First-principles data

SnGeO$_4$ (Cmmm), +1.5% shear strain between [100] and [001] by HSE06@PBE → calculated smallest direct gap 2.773 eV
In2Ga3Al3N8 (Pm), -2% biaxial strain in the (001) plane by r2SCAN → electron band mass 0.22 m_0
lithium hafnate (C2/c) by PBE → electron band mass 0.72 m_0
Sc3YIn2Ga3N9 (P31m) by PBEsol → electron band mass 0.56 m_0
thortveitite-type manganese pyrophosphate by LDA → shortest Mn–neighbor distance in the first coordination shell 2.083 Å, distance from Mn to its farthest first-shell neighbor 2.254 Å
L12 Fe$_3$Pd (Pm-3m) by RPBE → total magnetic moment per atom 2.14 Bohr magnetons per atom
IrAs3 (Im-3) by PET-OMat-S (machine-learned potential) → longitudinal wave speed c$_L$ in a polycrystal 4.989 km s⁻¹, transverse sound velocity v$_t$ of the polycrystalline aggregate 2.928 km s⁻¹, Θ$_D$ (elastic) 356.5 K
VNiAu (Imm2) by PBEsol → cell volume per atom 13.3 Å³ per atom
SnSi$_3$C$_4$ (P-43m) by LDA → elastic stiffness coefficient c$_{44}$ 210.9 GPa, Hill-averaged Poisson ratio 0.183, hardness (Vickers, empirical estimate) 24.86 GPa, longitudinal wave speed c$_L$ in a polycrystal 9.562 km s⁻¹, transverse sound velocity v$_t$ of the polycrystalline aggregate 5.954 km s⁻¹, Θ$_D$ (elastic) 872.6 K
Ca$_2$TiCrO$_6$ (P4/mmm) by PBEsol (remark: doubtful: it includes the strain energy of another functional's geometry) → ΔE$_f$ -2.94 eV per atom
BiSbSeTe$_2$, free-standing 2D crystal, +4% biaxial strain in its plane by HSE06 (remark: doubtful) → ionization energy 5.69 eV
CsFeAlF$_6$ (Imma) by r2SCAN → total magnetic moment per atom 0.00 Bohr magnetons per atom